Calculated properties

1. C on O's site in a stack of amorphous HfO2 between TiN(001) electrodes with 5.2 more O per nm², in the electrode's outer plane at interface 1, at a site bonded to 1 Hf + 1 Ti, 8.6×10¹³ per cm²: r2SCAN meta-GGA (remark: one site in one model; the defect moves or rebonds away from this site; includes a wider rearrangement of the stack; only its sign was checked against measurements) shift of the electron barrier (positive if the effective work function rises) -0.13 eV